formula & space group & case & method & density of states within about 0.4 eV of the Fermi level [states/eV per atom] \\
\hline
PbBi$_{2}$Ca & P4/mmm, no. 123 & silver incorporated on the lead sublattice, Ag doping level: 12.5% & r2SCAN & 0.453 \\